First-principles data

r2SCAN+rVV10 gives Ga,Ta-codoped polar orthorhombic HfO<sub>2</sub> (Pca2₁) with 12.5% Ga and 12.5% Ta on the cation sites (stress-free, one quasi-random Hf24Ga4Ta4O64 cell, single domain, axis 1 the long one and 3 along the polarization as counted from fluorite) (remark: not checked against measurements; functionals disagree widely) a piezoelectric constant d33,f of a clamped film (along c) of -4.73 pm/V.
DD-RSH-CAM gives Ba incorporated on the Sn sublattice in rutile tin(IV) oxide [#136] a distance from the Ba atom to its nearest neighbour, O (charge -2) of 2.38 Å and a displacement of the Ba atom from the lattice site (charge -2) of 0.27 Å.
HSE06-D3(BJ)//r2SCAN+rVV10 gives the etch step Br2(g) → Br (on 1 O and 2 Sr) + Br (on 2 Sr) (Br2 breaking its Br-Br bond) on (001)-oriented tetragonal SrTiO<sub>3</sub> with a clean SrO-terminated surface (1.21 nm² cell) (remark: not checked against measurements) a reaction energy (from the separated reactants to the product) of -2.05 eV.
rev-vdW-DF2//r2SCAN+rVV10 gives the etch step CCl4(g) → CCl3 (on 3 Cu) + Cl (on 3 Cu), where the CCl3 is held only through its Cl, with no bond from its C to the surface (CCl4 breaking its C-Cl bond) on clean Cu(111) surface (0.88 nm² cell) (remark: not checked against measurements) an adsorption energy before reaction (negative if bound) of -0.35 eV.
DFT-HSE06 gives Rh incorporated on the Si sublattice in β-trisilicon tetranitride (net spin 0 μB at charge -3 and 1 μB at charge -4) (remark: one charge is never the lowest (negative U); the spin is unsure; an unsure charge correction) a mass-weighted displacement ΔQ between the charge states (-3/-4) of 2.94 amu^½ Å and a largest displacement of an atom between the charge states (-3/-4) of 0.24 Å.
DFT-r2SCAN gives an O atom (bonded to 4 Zn; 3.53 Å from the defect) at an O vacancy (charge +2; the missing O was bonded to 4 Zn; nearest metals Zn at 2.4 Å, Zn at 2.5 Å, Zn at 2.5 Å, Zn at 2.7 Å and Zn at 3.6 Å) in a-GaZnO (Ga:Zn = 1:5) (remark: such values missed their lab check; a learned potential made the glass) a quadrupole coupling C_Q of ¹⁷O of 2.55 MHz and a field-gradient asymmetry η of 0.54.
RPBE//rev-vdW-DF2 gives the reaction C6H6* → cyclo[CCHCHCHCHCH]* + H* on Si-terminated Mo3Si(110) (remark: not checked against measurements) a reaction energy (each species adsorbed separately) of 0.76 eV.
r2SCAN + one-dimensional multiphonon theory with HSE06 coupling predicts that the O vacancy in m-hafnium(IV) oxide (on the O site with 4 Hf neighbours at a mean 2.20 Å, net spin 0 μB at charge 0 and 1 μB at charge -1) (remark: from an extrapolated curve; such values missed their lab check badly, and real capture can be far faster) has a direct multiphonon capture cross-section at 300 K (electron capture at charge 0) of 1.3e-16 cm².